Calculated properties

Task: estimate the PBE+U result for hexagonal Cs3MnCo2F9 [P6_3/mmc, No. 194].
Answer: volume 16.9 Å³/atom